Computed values

## LuRu2BP (Cmcm)
SCAN+rVV10 results
mean density of states in a window of roughly ±0.2 eV centred on E_F: 0.413 states/eV per atom

## BaNiCu2 (R3m)
LAK results
mean density of states in a window of roughly ±0.2 eV centred on E_F: 0.550 states/eV per atom
Fermi-surface average of v_F: 5.067 10⁵ m/s